Computed values

clean RuAl(110), surface Al atom (bonded to 6 Ru and 4 Al; level with the surface's top heavy atom; one of 8 alike) / r²SCAN+rVV10 / smallest bond length d(Al–Ru) 2.56 angstrom / longest Al–Ru bond length 2.58 angstrom / length of the shortest aluminum–aluminum bond 2.96 angstrom / largest bonded Al–Al distance 2.98 angstrom